DFT results

| crystal | case | method | result | measured |
|---|---|---|---|---|
| B2 TlLa | - | r2SCAN | lattice parameter a 3.977 Å | a = 3.936 Å (B2) |
| 180° domain wall on the (11-20) plane in wurtzite Al0.917Mg0.042Hf0.042N | armchair domain wall, single random-alloy snapshot (240 sites) | r²SCAN+rVV10 | single-domain lattice constant a 3.134 Å; cell length c (monodomain) 4.996 Å | - |